Y3Ag4Zn2 in Amm2 by r²SCAN => reflectivity (450 nm) 56 %, reflectivity (550 nm) 60 %, reflectivity (633 nm) 52 %, reflectivity (650 nm) 50 %
Al7Mg2Ca3 in R-3m by r²SCAN => reflectivity (450 nm) 64 %, reflectivity (550 nm) 64 %, reflectivity (633 nm) 62 %, reflectivity (650 nm) 62 %
BaZrPt in P4/nmm by r²SCAN => reflectivity (450 nm) 42 %, reflectivity (550 nm) 38 %, reflectivity (633 nm) 46 %, reflectivity (650 nm) 47 %
Sc4SiCBi in Cmcm by r²SCAN => reflectivity (450 nm) 42 %, reflectivity (550 nm) 45 %, reflectivity (633 nm) 44 %, reflectivity (650 nm) 43 %